DFT (r2SCAN) run on ZnNiGeO₄ (space group P4₁22), (001) facet finished: surface energy = 1.28 J/m2
DFT (r2SCAN) run on GaOF (space group P41212), (201) surface finished: surface energy = 0.96 J/m2
DFT (r2SCAN) run on V₈NH₂ (space group C2/m), (110) facet (remark: perhaps lowered by a distortion) finished: surface energy = 2.65 J/m2
DFT (r2SCAN) run on Hf2Ti3Ga4 (space group Cmcm), (110) surface finished: surface energy = 1.79 J/m2
DFT (r2SCAN) run on TiW₂O₈ (space group C2/c), (110) facet finished: surface energy = 0.31 J/m2
DFT (r2SCAN) run on Zn₁₂Ge₅SiO₂₄ (space group P1), (102̄) facet finished: surface energy = 1.17 J/m2
DFT (r2SCAN) run on SrSc4Si5O17 (space group P21/m), (010) surface finished: surface energy = 1.33 J/m2
DFT (r2SCAN) run on Cd₁₆Be₇MoO₂₄ (space group Pm), (100) facet (remark: perhaps lowered by a distortion) finished: surface energy = 0.74 J/m2
DFT (r2SCAN) run on CeRhSi₃ (space group I4mm), (110) facet finished: surface energy = 1.39 J/m2
DFT (r2SCAN) run on Mg₁₅NbSi₁₆O₄₈ (space group Cm), (110) facet finished: surface energy = 0.95 J/m2
DFT (r2SCAN) run on garnet-type La₃Lu₂Ga₃O₁₂, (100) facet (remark: may be polar) finished: surface energy = 1.84 J/m2
DFT (r2SCAN) run on Sc₂TcSi₂ (space group P4/mbm), (301) facet finished: surface energy = 1.87 J/m2
DFT (r2SCAN) run on Te₂SeO₇ (space group Pmn2₁), (120) facet finished: surface energy = 0.30 J/m2
DFT (r2SCAN) run on Nb₃Mo₂Ru (space group P4/mmm), (113) facet finished: surface energy = 2.98 J/m2
DFT (r2SCAN) run on Si₃As₄ (space group P4̄3m), (211) facet (remark: may be polar) finished: surface energy = 0.85 J/m2
DFT (r2SCAN) run on K₃BiAs₆Se₁₂ (space group P3̄), (101̄2) facet finished: surface energy = 0.21 J/m2